- monoclinic Sc3B5As4P4 (Pm): GGA-PBEsol electronic density of states near the Fermi level (within about 0.4 eV) 0.307 states/eV per atom
- hexagonal Fe6PtNi (P-6m2): r²SCAN volume per atom 12.6 Å^3/atom
- monoclinic Mg2ZnCd3O6 (Cm): LDA (remark: doubtful: it includes the strain energy of another functional's geometry) formation energy referenced to the Cm phases of MgZn2O3 and MgCd2O3 11.58 meV per atom
- barium chloride, film with its surfaces parallel to the (10-10) planes, roughly 14 Å in thickness, outermost Cl sites occupied by F: HSE06@PBE ionization potential (IP) 7.81 eV